Simulation summary

HSE06 ΔSCF on r2SCAN+rVV10 geometries run on surface-hydroxylated m-HfO2(-111) (2.3 OH_t and 2.3 OH_br per nm²), Ta atom (bonded to 5 Cl, and to O of the surface) of intact adsorbed TaCl5, coverage 0.76 per nm² (remark: not checked against measurements; a bond of the surface opens; less sure, as electrons probably drifted into a level that the hole pulls down; less sure for a transition metal in a compound) finished: Ta 4f7/2 binding energy shift relative to Ta bonded to 5 Cl in gas-phase TaCl5 = -1.80 eV
r²SCAN run on trigonal silicon dioxide in P3121, α-quartz structure, in tension along [0001], other stresses relaxed (remark: this method missed its lab check; in r2SCAN an instability sets in before the peak; the crystal gives way abruptly) finished: theoretical tensile strength, taken at the first true-stress peak = 82.6 GPa
r2SCAN+rVV10 on rescaled PBEsol geometries run on cubic copper in Fm-3m, surface step with line direction [011] on the (100) plane, unreconstructed, one layer high, from the vicinal (5 -1 1) surface with terraces 6.3 Å wide (remark: this method missed its lab check) finished: step energy per repeat unit along the edge = 185 meV, step formation energy β per unit length = 73.4 meV/Å
harmonic transition-state theory on optB88-vdW//rev-vdW-DF2 run on SiICH3* → CH3* + SiI* on Si-terminated tetragonal WSi2(112) (remark: the same calculation in rev-vdW-DF2 missed its lab check on barriers; the surface itself rearranges; a much lower path may exist) finished: decadic logarithm of the forward rate coefficient in s⁻¹ at 200 °C = -1.5, decadic logarithm of the forward rate coefficient in s⁻¹ at 300 °C = 1.0, decadic logarithm of the forward rate coefficient in s⁻¹ at 400 °C = 2.7, log10(k_rev/s⁻¹) at 300 °C, per site at unit coverages = -0.7
r2SCAN on r2SCAN+rVV10 geometries run on hydroxylated α-Al2O3(0001), with 15.3 bridging OH per nm², adsorbed product of the step O-H* + AlMe2(OiPr) → O-AlMe(OiPr)* + CH4, coverage 0.73 per nm² (remark: the product may have lower forms) finished: ΔVL on adsorption with respect to the adsorbate-free substrate = 0.51 eV
r²SCAN run on amorphous In-Ga-Zn oxide (In:Ga:Zn = 2:1:2), O atom (bonded to 2 In and 1 Zn; to 2 In and 2 Zn without the defect; 1.46 Å from the defect) at interstitial H (charge -1; as a hydroxyl; nearest metals Zn at 2.3 Å, Zn at 2.4 Å, In at 2.5 Å, In at 2.7 Å and In at 3.3 Å) (remark: not checked against measurements; a learned potential made the glass; metals trap two of the electrons, and in HSE06 such forms are almost never as stable as charge +1; includes a lasting rearrangement of the glass; without the cell's charged background, about 0.2 eV higher per unit of positive charge; with the core hole its sign may differ) finished: initial-state O 1s binding energy relative to the average for oxygen in the defect-free film = -0.44 eV, ΔE_B(O 1s, initial state) with respect to the same site in the defect-free cell = -0.24 eV
LAK on r2SCAN geometries run on InGaZnO4 in the amorphous phase, O atom (bonded to 2 Ga and 1 Zn at 1.84 to 1.98 Å) (the higher in coupling of 2 such), defect-free, quenched sample 7 (remark: such values missed their lab check; a learned potential made the glass) finished: ¹⁷O quadrupolar coupling constant C_Q = 5.74 MHz
scalar-relativistic LDA run on pair of neutral Kr and Os atoms in vacuum, lowest electronic state found, relative to the separate atoms (remark: not checked against measurements; lacks spin-orbit coupling, which matters here) finished: pair interaction energy at an interatomic distance of 3 Å = -0.115 eV, pair interaction energy at an interatomic distance of 3.25 Å = -0.115 eV
PBE0-D3(BJ)//ωB97X-D3(BJ) run on vapor-phase elimination of atomic F from SiFClBr2 to give SiClBr2 (remark: not checked against measurements) finished: dissociation energy at 0 K = 6.18 eV
r²SCAN run on amorphous In-Ga-Zn-O (In:Ga:Zn = 5:1:3), In atom (bonded to 6 O; to 5 O without the defect; 2.73 Å from the defect) at interstitial H (charge +1; as a hydroxyl; nearest metals Zn at 2.4 Å, In at 2.7 Å, Ga at 2.8 Å, In at 2.8 Å and Zn at 3.0 Å) (remark: not checked against measurements; a learned potential made the glass; without the cell's charged background, about 0.2 eV higher per unit of positive charge; with the core hole its sign may differ) finished: initial-state In 1s binding energy relative to the average for indium in the defect-free film = 0.46 eV, ΔE_B(In 1s, initial state) with respect to the same site in the defect-free cell = -0.04 eV
optB88-vdW//r2SCAN+rVV10 run on bare TiN(100) surface, MoO2Cl2 adsorbed on a full inhibitor layer of butylamine (bound by BuNH2 → C4H10N* + ½ H2; 5.6 per nm²), 1.78 nm² cell (remark: not checked against measurements; it binds more strongly between the inhibitors) finished: molecular adsorption energy (negative if bound) = -0.71 eV
GGA-PBEsol run on w-AlN with Zn at 18.8% of the metal sites and charge-balancing vacancies at 6.25% of the N sites, stress-free, one quasi-random Al39Zn9N45 cell, uniform polarization reversal through the layered hexagonal structure (remark: not checked against measurements) finished: ferroelectric switching energy barrier = 153.6 meV per formula unit, total energy change on polarization reversal with the dopant configuration frozen = 18.8 meV per formula unit